Simulation summary

Si(100)-(2×1), with one H on each dimer atom, etch step (*Si)2(*SiH)GeH + H2O2(g) → (*Si)(*SiH)GeH(OH) + *Si(OH) (H2O2 breaking the Ge-Si back bond; Ge in place of the reacting Si atom), 1.18 nm² cell by RPBE//r²SCAN+rVV10 (remark: not checked against measurements) -> adsorption energy before reaction (negative if bound) 0.15 eV, reaction energy (from the separated reactants to the product) -2.61 eV
Co(acac) adsorbed on Co(0001), acac: acetylacetonate by optB88-vdW//rev-vdW-DF2 (remark: the same calculation in rev-vdW-DF2 missed its lab check) -> formation energy (against Co(s), CH4(g), H2O(g) and H2(g)) 4.81 eV
one Pt atom on free-standing 1L 1H-MoS2 with a 21.8°-misoriented 5-7 tilt boundary with Mo-Mo bonds by HSE06+rVV10 on r²SCAN+rVV10 geometries (remark: not checked against measurements; leaving the opening costs more) -> barrier to pass through the sheet from where it lands 1.36 eV
(0001) surface of β-Si3N4 with NH2 and NH coverages of 6.0 and 6.0 nm⁻², N atom (in Cl4H5HfN3Ta; bonded to 2 H, Ta and Hf) of the adsorbed product of the step Hf-N-H* + TaCl5 → Hf-N-TaCl4* + HCl (earlier: HfCl4 binds at N-H and loses Cl as HCl, then NH3 replaces the grafted group's Cl with NH2, releasing HCl (three times)), coverage 0.67 per nm² by r²SCAN ΔSCF on r²SCAN+rVV10 geometries (remark: not checked against measurements; the product may have lower forms) -> core-level N 1s binding-energy shift (relative to N bonded to 3 H in gaseous NH3) -3.80 eV, initial-state part of the N 1s shift (relative to N bonded to 3 H in gaseous NH3) -1.03 eV, final-state (screening) part of the N 1s shift (relative to N bonded to 3 H in gaseous NH3) -2.77 eV
TiSi2 (Fddd), free-standing 0.95 nm diameter [010] nanowire, with a the shortest axis and c the longest, 42 atoms per repeat, as Ti14Si28 by DFT (r2SCAN) (remark: partly reconstructed from the ideal cut) -> density of states at the Fermi level 0.500 states/(eV atom)
AlN, Ge substituting for Al (Ge_Al), charge 0, spin 1/2, about Cs symmetry, nucleus: Al with 4 N at 1.86 to 1.89 Å, 3.2 Å from the atom with the most spin by hybrid DFT (HSE06) (remark: this charge is never the stable one; the isotropic part lacks core polarization) -> isotropic ²⁷Al hyperfine coupling a 20.5 MHz, axial ²⁷Al hyperfine coupling b (A∥ = a + 2b) 2.02 MHz
bimolecular gas-phase insertion step SiCl2 + GeCl4 → GeCl3SiCl3 by PBE0-D3(BJ)//ωB97X-D3(BJ) (remark: the same calculation in ωB97M-V missed its lab check on activation energies) -> activation enthalpy at 298 K (from separated reactants, singlet path) 15.0 kJ/mol
SiH4 on aminated m-HfO2(001) (3.8 bridging NH2 and 3.8 bridging OH per nm²), coverage 0.95 per nm², intact by rev-vdW-DF2//r²SCAN+rVV10 (remark: not checked against measurements; the surface is metastable, as it has a lower form) -> adsorption energy (negative if bound) -0.28 eV
reaction Co(iPr-dad)2* → Co(CH3CH(CH3)NCHCNCH(CH3)CH3)(iPr-dad)* + H* on Co/Si-terminated CoSi(100), iPr-dad: 1,4-diisopropyl-1,4-diazabutadiene by harmonic transition-state theory on optB88-vdW//rev-vdW-DF2 (remark: the same calculation in rev-vdW-DF2 missed its lab check on barriers; an adsorbed state has a lower form, perhaps behind a barrier) -> log10 of the forward rate constant in s⁻¹ (200 °C) 7.3, log10 of the forward rate constant in s⁻¹ (300 °C) 8.7, log10 of the forward rate constant in s⁻¹ (400 °C) 9.6
AlMe3 adsorbed on bare α-MoO3(010), coverage 0.77 per nm², intact by HSE06-D3//r²SCAN+rVV10 (remark: not checked against measurements; the gap nearly closes, so it's sensitive to the cell and method; counts from the monomer, though the vapour can be largely dimers; at best metastable, as a reacted form is lower in r2SCAN+rVV10) -> adsorption energy (negative if bound) -0.68 eV
reconstructed bare β-Ga2O3(010) after substitution of Cl for O (2.9 O sites per nm², 2 Cl per site), 1.37 nm² cell by HSE06//r²SCAN+rVV10 (remark: a rebuilt layer, which a real surface needn't reach) -> highest occupied level of the slab's upper half (relative to vacuum) -8.06 eV, lowest unoccupied level of the slab's upper half (relative to vacuum) -3.78 eV
the gas-phase ligand exchange TiBr4 + Si2H6 → TiHBr3 + SiH3SiH2Br by transition-state theory with Eckart tunneling on CCSD(T)//ωB97X-D3(BJ) (remark: not checked against measurements; its basis overbinds saddles with such heavy atoms, so the barrier is probably too low) -> log10 of the rate constant in cm³ molecule⁻¹ s⁻¹ (100 °C, high-pressure limit) -30.1, log10 of the rate constant in cm³ molecule⁻¹ s⁻¹ (200 °C, high-pressure limit) -26.6, log10 of the rate constant in cm³ molecule⁻¹ s⁻¹ (300 °C, high-pressure limit) -24.3, log10 of the rate constant in cm³ molecule⁻¹ s⁻¹ (400 °C, high-pressure limit) -22.7
gas-phase electron-impact dissociative ionization e + SiH(NCO) → Si(NCO)⁺ + H + 2e by B2GP-PLYP-D3(BJ)//ωB97X-D3(BJ) (remark: not checked against measurements) -> thermochemical threshold energy at 0 K 9.88 eV
gaseous Ti(C13H28N3)(C5H5)2 (C13H28N3 has SMILES CC(C)N=C([N-]C(C)C)N(C(C)C)C(C)C), from the crystal with space group P21/c, 4 formula units per primitive cell by rev-vdW-DF2 -> dipole moment 2.20 D, mean Ti-N bond length 2.180 Å, mean Ti-C bond length 2.396 Å
monoclinic LaNiGa (No. 14), r2SCAN structure, axes a < b < c by hybrid DFT (HSE06) -> mean Fermi velocity 3.66 ×10⁵ m/s
Mo(CH3NCH2)* → Mo* + CH3NCH2* on the Mo(111) surface by RPBE//rev-vdW-DF2 (remark: this method puts whole depositions too far uphill) -> reaction energy (each species adsorbed separately) 0.01 eV
α-cristobalite SiO2(101) with 4.9 single silanols per nm², etch step (*O)2SiF2 + HCl(g) → (*O)SiClF2 + *OH (HCl breaking the Si-O back bond; once the site has reacted with 1 HF), 1.63 nm² cell by r²SCAN+rVV10 (remark: this method missed its lab check on barriers) -> activation barrier (from the adsorbed state) 1.61 eV, transition-state energy (relative to the separated reactants) 1.11 eV, reverse barrier 0.94 eV
the reaction (CH3)3CNH2* → CH3C(CH2)(CH3)NH2* + H* on Ni(111) by optB88-vdW//rev-vdW-DF2 (remark: not checked against measurements) -> reaction energy (each species adsorbed separately) 0.28 eV
wurtzite ZnO with Li on 16.7% of the cation sites and Al on 16.7% of the cation sites, stress-free, one quasi-random Zn32Li8Al8O48 cell by r²SCAN+rVV10 -> effective coordination number of Zn 3.8, mean bond length of Zn 1.956 Å, effective coordination number of Li 3.7, mean bond length of Li 1.935 Å, effective coordination number of Al 3.9, mean bond length of Al 1.782 Å
gaseous CHF2CHF2, name: 1,1,2,2-tetrafluoroethane by binary-encounter-Bethe (BEB) theory on Hartree-Fock orbitals with an ωB97M-V threshold (remark: not checked against measurements; its ionization threshold is unsure) -> total electron-impact ionization cross section at 200 eV 6.75 Å², total electron-impact ionization cross section at 500 eV 4.51 Å², total electron-impact ionization cross section at 1000 eV 2.89 Å²
cyclo[CH2CH2CH2CH2CH] adsorbed on N-terminated ε-TaN(10-11) by rev-vdW-DF2 (remark: this method missed its lab check) -> formation energy (against CH4(g) and H2(g)) 2.58 eV
rs-Al0.67Sc0.33N with 50 cation% Ga, stress-free, one quasi-random Ga24Sc16Al8N48 cell by DFT (PBEsol) (remark: the same calculation in r2SCAN+rVV10 missed its lab check) -> energy relative to the wurtzite phase 263.4 meV per formula unit
aqueous-phase deprotonation [Ru(C2H8N2)(H2O)4]³⁺ → [Ru(C2H8N2)(OH)(H2O)3]²⁺ + H⁺, ligand, in any protonation state: ethylenediamine by LC-ωPBE-D3(BJ)/SMD//B3LYP-D4 with no outer waters and a literature proton hydration energy (remark: the same calculation in ωB97M-V/SMD missed its lab check; the method's mean absolute error on like measurements is 4.1 log units) -> pKa at 25 °C -1.6
gas-phase reaction [Ti(SMe)4]2 → 2 Ti(SMe)4 by a collision-limit estimate on r²SCAN-D4//PBE0-D3(BJ) (remark: not checked against measurements; at the collision or kT/h limit) -> log10 of an upper bound on the high-pressure rate constant in s⁻¹ (400 °C) 13.1